Computed values

[RPBE] HfTiO₄ (hafnium titanate) (space group No. 119): hole mass (harmonic mean over directions) = 2.792 m_e
[DFT (PBEsol)] rubidium sodium magnesium fluoride RbNaMg₂F₆ (space group No. 123) (remark: doubtful): hole mass (harmonic mean over directions) = 3.485 m_e
[DFT-LDA] CrO₃ (chromium(VI) oxide) (space group No. 40), +1.6% biaxial strain in the (010) plane, other dimensions held (remark: doubtful): hole mass (harmonic mean over directions) = 2.601 m_e
[DFT (PBE)] yttrium gallium aluminum nitride YGaAl₄N₆ (space group No. 8) (remark: doubtful): hole mass (harmonic mean over directions) = 3.382 m_e
[DFT (PBEsol)] Na₄H₃F (space group No. 221): hole mass (harmonic mean over directions) = 1.402 m_e
[DFT (PBEsol)] Pb₈S₃Se₅ (space group No. 6) (remark: doubtful: the gap is so narrow that the bands may be inverted): hole mass (harmonic mean over directions) = 0.105 m_e
[r2SCAN+D3(BJ)] MgSn5O6 (space group P4mm), +1.5% biaxial strain in the (001) plane: hole mass (harmonic mean over directions) = 1.417 m_e, energy relative to the unstrained cell = 4.257 meV/atom, mean in-plane stress, positive in tension = 2.730 GPa
[PBE+D3(BJ)] beta-tridymite SiO2 (space group P63/mmc), -0.8% biaxial strain in the (10-10) plane (remark: doubtful): hole mass (harmonic mean over directions) = 1.794 m_e
[SCAN] Mo₄SeTe₇ (space group No. 6), -0.8% biaxial strain in the (001) plane: hole mass (harmonic mean over directions) = 0.757 m_e
[DFT-LDA] PbZnSeTe (space group No. 160) (remark: doubtful): hole mass (harmonic mean over directions) = 0.465 m_e
[DFT (PBE)] indium gallium aluminum nitride In₂GaAlN₄ (space group No. 6): hole mass (harmonic mean over directions) = 0.263 m_e
[PBEsol+D3] wurtzite-derived zinc silicon nitride, +1% biaxial strain in the (001) plane, other dimensions held: hole mass (harmonic mean over directions) = 1.143 m_e, energy relative to the unstrained cell = 3.272 meV/atom, mean in-plane stress, positive in tension = 4.938 GPa